Crystal  Space group  System  Functional  Remark  Calculated largest energy gap near the Fermi level [eV]  Calculated HOMO-LUMO gap [eV]
Zr3HfS8  -  substitutional tellurium on the sulfur site (next to 3 Zr) in a sheet, 1 of 24 replaced  N12-SX  -  1.778  1.778
orthorhombic Mn3B2O6  Pnnm  substitutional sulfur on the oxygen site (site 1 of 2), 1 of 24 replaced  DFT (PBEsol)  not the ground state  0.691  0.691